DFT results

At the r2SCAN+SOC level, tetragonal Gd3AlO in P-4m2 shows a D(E) averaged from about 0.4 eV below to about 0.4 eV above EF of 0.518 states/eV per atom, a maximum site-projected spin moment of 6.911 μ_B and a maximum absolute m_orb over all atomic sites of 0.015 μ_B. According to PET-MAD-S 1.6 (machine-learned potential), TiIrRhAl in I-4m2 has a formation energy per atom of -1.09 eV per atom. At the DFT-HSE06 level, cubic U3ReO12 in Im-3m (under biaxial strain of +2.25% in the (110) plane) (remark: doubtful) shows a calculated Eg of 0.81 eV. According to DFT-PBEsol, K2NiF4-type Ca2GeO4 in I4/mmm (-0.75% biaxial strain in the (100) plane) has a direction-averaged hole mass mh (harmonic mean) of 1.210 mₑ, a median photon energy of the optical transitions of 8.996 eV, an E_strained − E_unstrained of 1.552 meV/atom and a direction-averaged in-plane stress σip (positive for tension) of -2.522 GPa. According to rev-vdW-DF2, trigonal Mg2Al2Te5 in P-3m1 has a cell volume per atom of 30.1 Å³/atom. At the DFT (LDA) level, monoclinic SnTiPt2Se8 in P2/m (remark: doubtful: it includes the strain energy of another functional's geometry) shows a formation energy per atom of -0.50 eV per atom. At the rMS-RPBEl level, tetragonal WCo2Zn in P4/mmm (under biaxial strain of -0.8% in the (001) plane) shows a D(E) averaged from about 0.2 eV below to about 0.2 eV above EF of 0.627 states/eV per atom, an average Fermi velocity of 4.570 10⁵ m/s, an E_strained − E_unstrained of 1.910 meV/atom and a direction-averaged in-plane stress σip (positive for tension) of -2.533 GPa. At the DFT-r2SCAN level, hexagonal FeCoPt in P63/mmc (at a pressure of 3 GPa) shows a magnetic moment of 1.72 μB/atom.